DFT results

Cd2 Hg1 O3(11-20) slab (#166), slab thickness = 5.1 Å by r2SCAN+rVV10 => specific surface energy 0.97 J/m^2
Ag2 In1 S1 Se2(0 1 0) slab (#9), slab thickness = 6.2 Å by DFT (PBEsol) => specific surface energy 0.43 J/m^2
Cs1 Ga1 P1(1 0 0) slab (#71), slab thickness = 5.8 Å by PET-OMAD-S (machine-learned potential) => specific surface energy 0.63 J/m^2
Pd5Al6 (C2/m), (110) surface, 11.0 Å film by HSE06 hybrid DFT (remark: doubtful: it includes the strain energy of another functional's geometry) => specific surface energy 1.65 J/m^2
As2 Mg1 Ni4(0 0 1) slab (#136), slab thickness = 9.1 Å by r2SCAN+rVV10 => specific surface energy 1.76 J/m^2
Au1 Ca1 Zn3(1 1 0) slab (#63), slab thickness = 20.5 Å by r2SCAN meta-GGA => specific surface energy 0.81 J/m^2
PrAsTe (Pnma), (010) surface, 4.1 Å film by PET-OMat-S (machine-learned potential) => specific surface energy 0.68 J/m^2
Al1 Ga2 Ru3(0 1 0) slab (#65), slab thickness = 12.7 Å by BLYP (remark: doubtful: it includes the strain energy of another functional's geometry) => specific surface energy 1.03 J/m^2
Ni1 P1 S1(1 0 0) slab (#29), slab thickness = 10.9 Å by HSE12s (remark: doubtful: it includes the strain energy of another functional's geometry) => specific surface energy 0.13 J/m^2
Co5 Ga1 Mn6(0 1 0) slab (#65), slab thickness = 12.0 Å by HSE06 hybrid DFT (remark: doubtful: it includes the strain energy of another functional's geometry) => specific surface energy 1.70 J/m^2
Al1 Li1 Mo1 Os1(1 1 0) slab (#216), slab thickness = 6.4 Å by HSEsol (remark: doubtful: it includes the strain energy of another functional's geometry) => specific surface energy 2.81 J/m^2
Ca1 Ni1 O3(1 0 0) slab (#140), slab thickness = 7.6 Å by r2SCAN meta-GGA => specific surface energy 1.06 J/m^2
Fe3 Mn1 Ni3 Pt1(1 1 0) slab (#99), slab thickness = 5.5 Å by WC (remark: doubtful: it includes the strain energy of another functional's geometry) => specific surface energy 2.61 J/m^2
Ga3 Hf3 Zn1(1 0 0) slab (#12), slab thickness = 9.5 Å by r2SCAN+SOC (remark: doubtful: it includes the strain energy of another functional's geometry) => specific surface energy 1.87 J/m^2
Mo3 Nb1 V1(0 0 1) slab (#63), slab thickness = 8.8 Å by r2SCAN+rVV10 => specific surface energy 3.10 J/m^2
F6 Li1 Rb1 Sn1(11-20) slab (#149), slab thickness = 10.8 Å by SevenNet-l3i5 (machine-learned potential) => specific surface energy 0.64 J/m^2
TiMo8 (C2/m), (100) surface, 18.0 Å film by DFT-LDA (remark: doubtful: it includes the strain energy of another functional's geometry) => specific surface energy 3.59 J/m^2
Co3 Ru1(11-20) slab (#187), slab thickness = 6.4 Å by r2SCAN meta-GGA (remark: doubtful: it includes the strain energy of another functional's geometry) => specific surface energy 2.38 J/m^2
Pt8 Ru1(1 1 0) slab (#139), slab thickness = 17.6 Å by HISS (remark: doubtful: it includes the strain energy of another functional's geometry) => specific surface energy 1.95 J/m^2
Cr1 Mo1(3 1 1) slab (#227), slab thickness = 7.2 Å by PET-OMat-S (machine-learned potential) => specific surface energy 3.16 J/m^2
molybdenum diarsenide(0 1 0) slab (#36), slab thickness = 11.7 Å by MS1 (remark: doubtful: it includes the strain energy of another functional's geometry) => specific surface energy 1.08 J/m^2
B2 V2 Zr1(1 0 0) slab (#139), slab thickness = 5.1 Å by PBEsol+SOC => specific surface energy 3.39 J/m^2
Hf1 Ni1 Rh1 Zn1(1 0 0) slab (#119), slab thickness = 8.1 Å by AM05 (remark: doubtful: it includes the strain energy of another functional's geometry) => specific surface energy 2.38 J/m^2
Cd1 Pd1(1 1 0) slab (#123), slab thickness = 4.2 Å by DFT (PBEsol) => specific surface energy 1.22 J/m^2
Mo2 Zn1(10-10) slab (#164), slab thickness = 7.7 Å by DFT-LDA (remark: doubtful: it includes the strain energy of another functional's geometry) => specific surface energy 3.27 J/m^2
Ni3 Sc2 Zn1(10-10) slab (#194), slab thickness = 8.6 Å by optB88-vdW (remark: doubtful: it includes the strain energy of another functional's geometry) => specific surface energy 2.12 J/m^2
Cs1 Hg2 In1 Se4(0 1 0) slab (#23), slab thickness = 12.6 Å by HSE06 hybrid DFT => specific surface energy 0.09 J/m^2
Ag2 In5 Sn1(0 1 0) slab (#8), slab thickness = 6.4 Å by MACE-MPA-0 (machine-learned potential) => specific surface energy 0.31 J/m^2
Ag3 Ca1 Ga3(0 1 0) slab (#11), slab thickness = 4.4 Å by r2SCAN meta-GGA (remark: doubtful: it includes the strain energy of another functional's geometry) => specific surface energy 0.80 J/m^2
beta-silver gallium oxide(0 1 0) slab, slab thickness = 7.1 Å by r2SCAN meta-GGA => specific surface energy 1.21 J/m^2
Ir2NiGe4 (C2/m), (001) surface, 11.1 Å film by HSE06 hybrid DFT (remark: doubtful: it includes the strain energy of another functional's geometry) => specific surface energy 1.47 J/m^2
Al3 Ga2 Ru1 Sc3(10-10) slab (#189), slab thickness = 5.7 Å by HSE06 hybrid DFT (remark: doubtful: it includes the strain energy of another functional's geometry) => specific surface energy 1.71 J/m^2